First-principles data

We ran HSE06 (relaxed in HSE06) + transition-state theory with r²SCAN prefactors on interstitial H in amorphous InGaZnO4 of low density (5.24 g/cm³) (168-atom sample no. 2) (remark: a learned potential made the glass; the activation energy is too high, to judge by measurements) and found that its log10 of the defect diffusivity in cm²/s, charge +1, 100 °C is -16.0, its log10 of the defect diffusivity in cm²/s, charge +1, 200 °C is -13.2, its log10 of the defect diffusivity in cm²/s, charge +1, 300 °C is -11.3 and its log10 of the defect diffusivity in cm²/s, charge +1, 400 °C is -10.0.
When a-In-Ga-Zn-O (In:Ga:Zn = 1:1:2) containing an H_i defect (structure 3, 162 atoms per cell) is calculated with DD-PBE0 + transition-state theory with r²SCAN prefactors (remark: a learned potential made the glass; the activation energy is too high, to judge by measurements), the log10 of the defect diffusivity in cm²/s, charge +1, 100 °C is -15.7, the log10 of the defect diffusivity in cm²/s, charge +1, 200 °C is -12.7, the log10 of the defect diffusivity in cm²/s, charge +1, 300 °C is -10.7 and the log10 of the defect diffusivity in cm²/s, charge +1, 400 °C is -9.3.
We ran r²SCAN + transition-state theory on interstitial hydrogen in amorphous Ga2O3 (structure 3, 180 atoms per cell) (remark: a learned potential made the glass; the activation energy is too high, to judge by measurements) and found that its log10 of the defect diffusivity in cm²/s, charge +1, 100 °C is -17.6, its log10 of the defect diffusivity in cm²/s, charge +1, 200 °C is -14.1, its log10 of the defect diffusivity in cm²/s, charge +1, 300 °C is -11.9 and its log10 of the defect diffusivity in cm²/s, charge +1, 400 °C is -10.4.
We ran HSE06 + transition-state theory with r²SCAN prefactors on O-vacancy defect in a-In-Ga-Zn-O of metal composition In:Ga:Zn = 1:3:6 (atomic) (structure 7, 154 atoms per cell) (remark: a learned potential made the glass; not checked against measurements) and found that its log10 of the defect diffusivity in cm²/s, charge +2, 100 °C is -27.5, its log10 of the defect diffusivity in cm²/s, charge +2, 200 °C is -22.1, its log10 of the defect diffusivity in cm²/s, charge +2, 300 °C is -18.7 and its log10 of the defect diffusivity in cm²/s, charge +2, 400 °C is -16.3.
We ran r²SCAN + transition-state theory on an O vacancy in amorphous In-Ga oxide (In:Ga = 1:5) (180-atom sample no. 4) (remark: a learned potential made the glass; not checked against measurements; corrected for the glass's own relaxation) and found that its log10 of the defect diffusivity in cm²/s, charge +2, 100 °C is -16.3, its log10 of the defect diffusivity in cm²/s, charge +2, 200 °C is -13.0, its log10 of the defect diffusivity in cm²/s, charge +2, 300 °C is -10.9 and its log10 of the defect diffusivity in cm²/s, charge +2, 400 °C is -9.4.
When interstitial hydrogen in amorphous indium gallium oxide (In:Ga = 1:2) (structure 3, 180 atoms per cell) is calculated with HSE06 + transition-state theory with r²SCAN prefactors (remark: a learned potential made the glass; the activation energy is too high, to judge by measurements), the log10 of the defect diffusivity in cm²/s, charge +1, 100 °C is -16.8, the log10 of the defect diffusivity in cm²/s, charge +1, 200 °C is -13.5, the log10 of the defect diffusivity in cm²/s, charge +1, 300 °C is -11.3 and the log10 of the defect diffusivity in cm²/s, charge +1, 400 °C is -9.8.
We ran HSE06 (relaxed in HSE06) + transition-state theory with r²SCAN prefactors on a-In-Ga-Zn-O (In:Ga:Zn = 3:2:1) containing an H_i defect (structure 4, 174 atoms per cell) (remark: a learned potential made the glass; the activation energy is too high, to judge by measurements) and found that its log10 of the defect diffusivity in cm²/s, charge +1, 100 °C is -17.6, its log10 of the defect diffusivity in cm²/s, charge +1, 200 °C is -14.3, its log10 of the defect diffusivity in cm²/s, charge +1, 300 °C is -12.2 and its log10 of the defect diffusivity in cm²/s, charge +1, 400 °C is -10.8.
When V_O defect in amorphous Ga-Zn oxide, Ga/Zn = 1/5 (structure 1, 150 atoms per cell) is calculated with DD-PBE0 + transition-state theory with r²SCAN prefactors (remark: a learned potential made the glass; not checked against measurements), the log10 of the defect diffusivity in cm²/s, charge +2, 100 °C is -21.0, the log10 of the defect diffusivity in cm²/s, charge +2, 200 °C is -16.9, the log10 of the defect diffusivity in cm²/s, charge +2, 300 °C is -14.3 and the log10 of the defect diffusivity in cm²/s, charge +2, 400 °C is -12.4.
We ran HISS + transition-state theory with r²SCAN prefactors on interstitial H in amorphous In-Ga-Zn oxide (In:Ga:Zn = 1:4:1) (174-atom sample no. 7) (remark: a learned potential made the glass; the activation energy is too high, to judge by measurements) and found that its log10 of the defect diffusivity in cm²/s, charge +1, 100 °C is -20.8, its log10 of the defect diffusivity in cm²/s, charge +1, 200 °C is -16.8, its log10 of the defect diffusivity in cm²/s, charge +1, 300 °C is -14.2 and its log10 of the defect diffusivity in cm²/s, charge +1, 400 °C is -12.4.
We ran HISS + transition-state theory with r²SCAN prefactors on an O vacancy in amorphous In-Ga-Zn oxide (In:Ga:Zn = 1:2:1) (171-atom sample no. 1) (remark: a learned potential made the glass; not checked against measurements) and found that its log10 of the defect diffusivity in cm²/s, charge +2, 100 °C is -21.1, its log10 of the defect diffusivity in cm²/s, charge +2, 200 °C is -16.8, its log10 of the defect diffusivity in cm²/s, charge +2, 300 °C is -14.1 and its log10 of the defect diffusivity in cm²/s, charge +2, 400 °C is -12.2.
When interstitial H in amorphous In-Ga oxide (In:Ga = 3:1) (mean over samples) is calculated with HSE06 + transition-state theory with r²SCAN prefactors (remark: a learned potential made the glass; the activation energy is too high, to judge by measurements), the log10 of the defect diffusion coefficient in cm²/s at 100 °C, with the Fermi level at the CBM and trapping at charge -1 is -18.1, the log10 of the defect diffusion coefficient in cm²/s at 200 °C, with the Fermi level at the CBM and trapping at charge -1 is -14.6, the log10 of the defect diffusion coefficient in cm²/s at 300 °C, with the Fermi level at the CBM and trapping at charge -1 is -12.3 and the log10 of the defect diffusion coefficient in cm²/s at 400 °C, with the Fermi level at the CBM and trapping at charge -1 is -10.8.
We ran r²SCAN + transition-state theory on O-vacancy defect in a-In-Ga-Zn-O of metal composition In:Ga:Zn = 4:2:3 (atomic) (structure 5, 168 atoms per cell) (remark: a learned potential made the glass; not checked against measurements) and found that its log10 of the defect diffusivity in cm²/s, charge +2, 100 °C is -20.8, its log10 of the defect diffusivity in cm²/s, charge +2, 200 °C is -16.8, its log10 of the defect diffusivity in cm²/s, charge +2, 300 °C is -14.1 and its log10 of the defect diffusivity in cm²/s, charge +2, 400 °C is -12.2.